Calculated properties

At the rev-vdW-DF2 level, ordered Cd0.375Hg0.625O (space group P1) (under an applied pressure of 6 GPa) shows a calculated min. direct gap of 0.607 eV.
According to WC, Ni3AlGe2 (space group P4/mmm) (at 2.5 GPa) has a mean density of states in a window of roughly ±0.2 eV centred on EF of 0.393 states/eV per atom.
According to SevenNet-l3i5 (machine-learned potential), V6OsCo (space group Pm-3) has a vL (polycrystal) of 6.148 km/s, a polycrystalline transverse sound velocity of 2.701 km/s and a Debye temperature from elastic constants of 385.1 K.
According to SevenNet-0 (machine-learned potential), Pb2BiNbO6 (space group C2/m) has a VRH shear modulus G of 35.52 GPa, a Young's modulus (Voigt–Reuss–Hill average) of 96.69 GPa, a ν (Hill average) of 0.361, a vL (polycrystal) of 4.344 km/s, a polycrystalline transverse sound velocity of 2.027 km/s and a Debye temperature from elastic constants of 271.9 K.